{"compound": "trigonal MgHg₂ZnTe₄", "space_group": "P3m1, no. 156", "method": "PET-OMAD-S (machine-learned potential)", "remark": "without LO-TO splitting", "highest zone-center phonon frequency [cm-1]": 258}
{"compound": "TaAsSe", "space_group": "P4/nmm", "method": "MACE-MPA-0 (machine-learned potential)", "remark": "without LO-TO splitting", "highest zone-center phonon frequency [cm-1]": 217}
{"compound": "orthorhombic Cs₂NiBi₂", "space_group": "Cmcm, no. 63", "method": "PET-OMat-S (machine-learned potential)", "remark": "without LO-TO splitting", "highest zone-center phonon frequency [cm-1]": 226}
{"compound": "C26H10F4S4", "space_group": "P21/c", "system": "at 2 GPa", "method": "rVV10", "remark": "without LO-TO splitting", "highest zone-center phonon frequency [cm-1]": 3181}
{"compound": "trigonal BaCdO₂", "space_group": "P3₁21, no. 152", "method": "SevenNet-0 (machine-learned potential)", "remark": "without LO-TO splitting", "highest zone-center phonon frequency [cm-1]": 483}
{"compound": "rhombohedral Hf₂Al₂NbN₅", "space_group": "R3̄m, no. 166", "method": "PBEsol", "remark": "without LO-TO splitting", "highest zone-center phonon frequency [cm-1]": 725}
{"compound": "monoclinic Hg₂Zn₆SeSTe₆", "space_group": "Cm, no. 8", "method": "SevenNet-l3i5 (machine-learned potential)", "remark": "without LO-TO splitting", "highest zone-center phonon frequency [cm-1]": 275}
{"compound": "TaNb2VN4", "space_group": "Pmm2", "system": "at 6 GPa", "method": "PET-MAD-S 1.6 (machine-learned potential)", "remark": "without LO-TO splitting", "highest zone-center phonon frequency [cm-1]": 733}